First-principles data

When Cr1 F6 Hf1 (I4/mmm, #139) (NM calculation) is calculated with RPA@r2SCAN, the total energy with respect to the ferromagnetically initialized calculation is 1766 meV per Cr atom.

We ran PBEsol on Ni3 O4 (Cmmm, #65) (-1.5% (001) biaxial strain) and found that its density of states N(E) averaged over approximately EF ± 0.2 eV is 0.752 states/eV per atom, its ΔE vs. the undeformed cell is 3.447 meV/atom and its average in-plane stress (tensile positive) is -3.583 GPa.

When Cu3 In2 Sb1 (P4/mmm, #123) is calculated with AM05, the V/N is 17 A^3/atom.

We ran vdW-DF-cx on Ir1 Ta7 (Pm-3, #200) and found that its calculated band-gap energy is 0.0 eV.